MoBr₄ (molybdenum tetrabromide) (No. 12); rev-vdW-DF2 (remark: open d shells are described poorly without a U; only collinear orders in a small cell were searched); total magnetization per formula unit: 0.10 Bohr magnetons; maximum on-site magnetic moment: 0.09 Bohr magnetons